Simulation summary

In3TiCu2O6 in C2/m by hybrid DFT (HSE06) (remark: doubtful: the result may have an error that comes from the set-up or the analysis) → largest local magnetic moment (spin contribution) 0.777 μB
V2CrB6 in P6/mmm by TM → net spin moment 0.11 Bohr magnetons per atom
Sc2CrCo3 in R-3m by hybrid DFT (HSE06) → lowest optical-branch frequency at the BZ center (negative for an imaginary mode) 158.1 cm-1
Ca2TeCl2 in P-3m1 by HSE06+D3(BJ) (remark: doubtful) → direction-averaged hole mass mh (harmonic mean) 0.583 m_e
BaPbTiSe4 in P21/m by SevenNet-0 (machine-learned potential) → lowest optical-branch frequency at the BZ center (negative for an imaginary mode) -32.31 cm-1
MgMnRu2 in R-3m, (0001) in-plane biaxial strain of +3% by SevenNet-0 (machine-learned potential) → cell volume per atom 14.3 Å³ per atom
PbBiAsSe5 in P-1 by hybrid DFT (HSE06) → calculated minimum vertical band gap 1.583 eV, Voigt–Reuss–Hill shear modulus 11.87 GPa, VRH-averaged elastic modulus E 27.80 GPa, Poisson's ratio from the Hill-averaged bulk and shear moduli 0.172, aggregate compressional wave velocity VP 2.213 km/s, polycrystalline transverse sound velocity 1.393 km/s
Cd4HgZnS6 in P3m1, on the lattice of Cd4HgZnSe6 by Stillinger-Weber (force field) → bulk elastic modulus 47 GPa
CaCu2Se2 in P-3m1, with the lattice vectors of CaCu2S2 by hybrid DFT (HSE06) → calculated bandgap energy 2.32 eV
CaAg6Sn2 in P4/mmm by hybrid DFT (HSE06) → bulk elastic modulus 65 GPa
Ca8Pd5AuZn2 in Fmm2, ordering with Fmm2 symmetry, 33% of pairs unlike by SevenNet-l3i5 (machine-learned potential) → cell volume per atom 24.8 Å³ per atom
C28H14Cl2N4 in P-1, (001) in-plane biaxial strain of +1.5% by CAM-B3LYP (remark: doubtful: the k-mesh, or the interpolation on it, may be too coarse) → calculated minimum vertical band gap 1.716 eV